First-principles data

Mg4Pd15Te (space group #123) | r2SCAN | Pd 4d partial density of states at the Fermi level per eV per Pd atom 0.88 | Te 5s partial density of states at the Fermi level per eV per Te atom 0.021 | Te 5p partial density of states at the Fermi level per eV per Te atom 0.63
Sc3Ga (space group Immm) | r2SCAN | Sc 3d partial density of states at the Fermi level per eV per Sc atom 0.93 | Ga 4s partial density of states at the Fermi level per eV per Ga atom 0.005 | Ga 4p partial density of states at the Fermi level per eV per Ga atom 0.29
Sr2LaNi4Ga2 (space group C2/m) | r2SCAN | Sr 4d partial density of states at the Fermi level per eV per Sr atom 0.41 | La 5d partial density of states at the Fermi level per eV per La atom 0.58 | La 4f partial density of states at the Fermi level per eV per La atom 0.077 | Ni 3d partial density of states at the Fermi level per eV per Ni atom 0.47 | Ga 4s partial density of states at the Fermi level per eV per Ga atom 0.030 | Ga 4p partial density of states at the Fermi level per eV per Ga atom 0.58
Ca2Ni4InAs3 (space group P-4m2) | r2SCAN | Ca 3d partial density of states at the Fermi level per eV per Ca atom 0.34 | Ni 3d partial density of states at the Fermi level per eV per Ni atom 0.79 | In 5s partial density of states at the Fermi level per eV per In atom 0.087 | In 5p partial density of states at the Fermi level per eV per In atom 0.34 | As 4s partial density of states at the Fermi level per eV per As atom 0.048 | As 4p partial density of states at the Fermi level per eV per As atom 0.44
CaFeIr (space group Imma) | r2SCAN | Ca 3d partial density of states at the Fermi level per eV per Ca atom 0.36 | Fe 3d partial density of states at the Fermi level per eV per Fe atom 0.76 | Ir 5d partial density of states at the Fermi level per eV per Ir atom 0.45
Hf2InRh3 (space group #164) | r2SCAN | Hf 5d partial density of states at the Fermi level per eV per Hf atom 0.44 | Rh 4d partial density of states at the Fermi level per eV per Rh atom 0.84 | In 5s partial density of states at the Fermi level per eV per In atom 0.037 | In 5p partial density of states at the Fermi level per eV per In atom 0.46
Hf3Fe4Ge2Si2 (space group Immm) | r2SCAN | Hf 5d partial density of states at the Fermi level per eV per Hf atom 0.46 | Fe 3d partial density of states at the Fermi level per eV per Fe atom 0.82 | Ge 4s partial density of states at the Fermi level per eV per Ge atom 0.008 | Ge 4p partial density of states at the Fermi level per eV per Ge atom 0.11 | Si 3p partial density of states at the Fermi level per eV per Si atom 0.12
CNb2Ni2Ti2 (space group #119) | r2SCAN | Ti 3d partial density of states at the Fermi level per eV per Ti atom 0.95 | Nb 4d partial density of states at the Fermi level per eV per Nb atom 1.08 | Ni 3d partial density of states at the Fermi level per eV per Ni atom 0.71 | C 2p partial density of states at the Fermi level per eV per C atom 0.088
V4InC2P (space group P-6m2) | r2SCAN | V 3d partial density of states at the Fermi level per eV per V atom 1.03 | In 5s partial density of states at the Fermi level per eV per In atom 0.013 | In 5p partial density of states at the Fermi level per eV per In atom 0.11 | C 2p partial density of states at the Fermi level per eV per C atom 0.043 | P 3p partial density of states at the Fermi level per eV per P atom 0.049
Fe3NiRh2 (space group Cmmm) | r2SCAN | Fe 3d partial density of states at the Fermi level per eV per Fe atom 0.96 | Ni 3d partial density of states at the Fermi level per eV per Ni atom 0.78 | Rh 4d partial density of states at the Fermi level per eV per Rh atom 0.35
Sc2Mg2Ni3 (space group R-3m) | r2SCAN | Sc 3d partial density of states at the Fermi level per eV per Sc atom 0.75 | Ni 3d partial density of states at the Fermi level per eV per Ni atom 0.29
In5PdZr (space group #123) | r2SCAN | Zr 4d partial density of states at the Fermi level per eV per Zr atom 0.83 | Pd 4d partial density of states at the Fermi level per eV per Pd atom 0.16 | In 5s partial density of states at the Fermi level per eV per In atom 0.087 | In 5p partial density of states at the Fermi level per eV per In atom 0.21
GaN2Zr3 (space group #194) | r2SCAN | Ga 4s partial density of states at the Fermi level per eV per Ga atom 0.010 | Ga 4p partial density of states at the Fermi level per eV per Ga atom 0.12 | Zr 4d partial density of states at the Fermi level per eV per Zr atom 0.77 | N 2p partial density of states at the Fermi level per eV per N atom 0.10
Ag6InZn3 (space group #11) | r2SCAN | Ag 4d partial density of states at the Fermi level per eV per Ag atom 0.039 | Zn 3d partial density of states at the Fermi level per eV per Zn atom 0.005 | In 5s partial density of states at the Fermi level per eV per In atom 0.11 | In 5p partial density of states at the Fermi level per eV per In atom 0.43
PtSnZr6 (space group #200) | r2SCAN | Zr 4d partial density of states at the Fermi level per eV per Zr atom 1.21 | Pt 5d partial density of states at the Fermi level per eV per Pt atom 0.18 | Sn 5s partial density of states at the Fermi level per eV per Sn atom 0.039 | Sn 5p partial density of states at the Fermi level per eV per Sn atom 0.16
Zr4GeP2 (space group Cmcm) | r2SCAN | Zr 4d partial density of states at the Fermi level per eV per Zr atom 0.48 | Ge 4s partial density of states at the Fermi level per eV per Ge atom 0.004 | Ge 4p partial density of states at the Fermi level per eV per Ge atom 0.052 | P 3p partial density of states at the Fermi level per eV per P atom 0.053